DFT results

formula; symmetry; case; functional; remark; result; observed
HPbSeBr; C2/m, monoclinic; -; HSE06; -; "theoretical widest gap near the Fermi level 2.348 eV; theoretical gap between filled and empty levels 2.348 eV"; -
Ru4Rh3; P63/m; (0001) surface, 10.7 Å film; MS-B86bl; -; work function 5.02 eV; -
CaIrNiP2; I-4m2; (100) surface, 7.9 Å film; r2SCAN; -; theoretical band gap 0.00 eV; -
sigma-Ni₂P₂O₇(010) surface; P2₁/c, monoclinic; thickness t = 14.7 Å; HSE06; not the ground state; electron affinity 3.84 eV; -
FeCo₂Ge₂; Pmma, orthorhombic; Zn-on-Co substitution (Zn_Co) (11-fold site), on 1 of 12 sublattice sites; r2SCAN; -; "density of states within about 0.4 eV of the Fermi level 0.571 states/eV per atom; spin polarisation near the Fermi level -28.69 %; net spin moment of the cell 20.6 μB; largest spin moment on one atom 2.842 μB"; -
HfNb₂Sn; P2₁/m, monoclinic; -; MACE-MPA-0 (machine-learned potential); -; formation energy -0.17 eV per atom; -
Zr2TiGeO8; P2; -; LDA; -; "theoretical widest gap near the Fermi level 2.937 eV; theoretical gap between filled and empty levels 2.937 eV"; -
SrPbO2; P4/mmm; -; r2SCAN; -; "density 7.794 g/cm³; mean distance to the nearest neighbour 2.581 Å; mean distance from Sr to its 6 nearest neighbours 2.592 Å; mean distance from Pb to its 6 nearest neighbours 2.592 Å"; -
Fe₃Co₃Pt₂Ni₂(110) surface; P4mm, tetragonal; thickness t = 5.9 Å; HSE06; doubtful: it includes the strain energy of another functional's geometry; surface energy 2.19 J/m²; -
Yb₃Pt₄; R3̄, rhombohedral; Pd-on-Pt substitution (Pd_Pt) (site 1 of 3), on 1 of 16 sublattice sites; PET-OMat-S (machine-learned potential); -; substitution energy 0.48 eV; -
Ca₅As₄P₄; C2/m, monoclinic; Sn-on-As substitution (Sn_As), on 1 of 8 sublattice sites; r2SCAN; -; "lattice constant a 7.051 Å; lattice constant b 12.26 Å; lattice constant c 7.734 Å; mean distance from the doped site to its nearest neighbour 2.512 Å; change in volume per atom 2.195 %"; -
Mg2PdNi; P4/mmm; -; PBEsol+SOC; -; density of states within about 0.4 eV of the Fermi level 0.365 states/eV per atom; -
Y₂PtAg(110) surface; P4/mmm, tetragonal; thickness t = 5.0 Å; SCAN+rVV10; doubtful: it includes the strain energy of another functional's geometry; surface energy 1.20 J/m²; -
Sn2SiGe; P63mc; -; r2SCAN; -; volume 27.9 Å³ per atom; -
Ti₂WCo₃Al₂Ge; Pm, monoclinic; -; PBEsol; doubtful: the cell and its end members may not have kept one structure; energy of mixing from Ti2WCo3Ge3 and Ti2WCo3Al3 in the Amm2 structure -10.85 meV/atom; -
CrAg₃S₄; I4̄2m, tetragonal; As-on-S substitution (As_S), on 1 of 16 sublattice sites; r2SCAN; doubtful: it includes the strain energy of another functional's geometry; substitution energy 1.43 eV; -
Zn₂Sn₂P₃As; C2, monoclinic; -; MACE-MPA-0 (machine-learned potential); -; "shear modulus (Hill average) 31.56 GPa; Young's modulus (Hill average) 82.21 GPa; Poisson's ratio (Hill average) 0.302"; -
YbPb(110) surface; P4/mmm, tetragonal; thickness t = 7.5 Å; HISS; -; work function 3.68 eV; -
SrHfP₂(112̄0) surface; R3m, rhombohedral; thickness t = 5.7 Å; HSE06; -; electron affinity 3.17 eV; -
Ga2AlN3; P-4m2; neutral Ga vacancy (site 3 of 3), 48-atom cell; DD-RSH-CAM; -; "theoretical gap between filled and empty levels 0.857 eV; net spin moment of the cell 3 μB; largest spin moment on one atom 0.602 μB"; -
BaCa₃Pd; Pm3̄m, cubic; -; vdW-DF-cx; -; density of states within about 0.4 eV of the Fermi level 0.896 states/eV per atom; -
CdHg3Se3Te; R3m; -; PET-OMAD-S (machine-learned potential); -; "elastic constant C44 11.06 GPa; Poisson's ratio (Hill average) 0.370; longitudinal speed of sound in a polycrystal 2.954 km/s; transverse speed of sound in a polycrystal 1.341 km/s; elastic Debye temperature 144.8 K"; -
Ti₂PdIn; P4/mmm, tetragonal; neutral C interstitial (Cᵢ), pure-element reservoirs, 32-atom supercell; PBEsol; -; formation energy -0.88 eV; -
CrIr(112̄0) surface; P6̄m2, hexagonal; thickness t = 6.6 Å; LDA; doubtful: it includes the strain energy of another functional's geometry; surface energy 3.57 J/m²; -
Mg3Zn5O8; Pm; -; r2SCAN; -; hole mass (harmonic mean over directions) 0.854 m_e; -
ZnO; P3m1, trigonal; neutral H interstitial (Hᵢ), 30-atom supercell, O-rich conditions; r2SCAN+D3(BJ); -; formation energy 1.60 eV; -
Re₂S₃Se; P1̄, triclinic; atomically thin sheet, 2-layer; r2SCAN+D3(BJ); -; ionization energy 5.82 eV; -
Fe₂CuAl₃(110) surface; P4/mmm, tetragonal; thickness t = 6.1 Å; LDA; -; magnetic moment 0.45 μB per atom; -
Co₄NiIn₅; P4/mmm, tetragonal; -; MACE-MPA-0 (machine-learned potential); -; bulk modulus 124 GPa; -
FeB-type TiB; -; -; r2SCAN+rVV10; doubtful: it includes the strain energy of another functional's geometry; formation energy -0.91 eV per atom; formation enthalpy = -160 kJ/mol (298 K)
ZrTi6VN4; Amm2; neutral Ti vacancy (site 2 of 3), 24-atom cell; r2SCAN; -; density of states within about 0.4 eV of the Fermi level 0.552 states/eV per atom; -
Sc₄TlIn₃Se₈; R3̄m, rhombohedral; -; MACE-MPA-0 (machine-learned potential); -; "elastic constant C44 22.77 GPa; highest zone-centre vibration of the computed cell 252.4 cm⁻¹; energy of mixing from ScInSe2 and ScTlSe2 in the R-3m structure 1.678 meV/atom; Poisson's ratio (Hill average) 0.225; longitudinal speed of sound in a polycrystal 3.554 km/s; transverse speed of sound in a polycrystal 2.116 km/s"; -